Calculated properties

HSE run on NaHCl2 in #58, +4.5% uniaxial strain along [010] finished: electron effective mass = 0.43 m_e
GGA-PBEsol run on AsInPbCl6 in P312 (remark: doubtful) finished: electron effective mass = 0.49 m_e
HSEsol run on BeHg3S4 in #215 finished: electron effective mass = 0.14 m_e
r2SCAN+rVV10 run on Ge2SnCl7F in Cm finished: electron effective mass = 0.73 m_e
rVV10 run on C20H8S2 in #14, at 6 GPa finished: electron effective mass = 2.36 m_e
rVV10 run on monoclinic tetrabromomethane finished: electron effective mass = 2.71 m_e
GGA-PBEsol run on ordered Ga0.2Al0.8As in #119, +1% uniaxial strain along [110] (remark: doubtful) finished: electron effective mass = 0.33 m_e
DFT-LDA run on SnZn2F6 in #189 finished: electron effective mass = 0.48 m_e
HISS run on Nb2Re2S7Te in #6, +0.5% uniaxial strain along [010] finished: electron effective mass = 0.80 m_e
r2SCAN+D3(BJ) run on C2Cl4N3P in #63, at 1 GPa (remark: doubtful) finished: electron effective mass = 3.51 m_e
HSE run on LiCuZnHfS4 in #16, -1% uniaxial strain along [010] finished: electron effective mass = 0.50 m_e
GGA-PBEsol run on In2AlN3 in P3m1 finished: electron effective mass = 0.07 m_e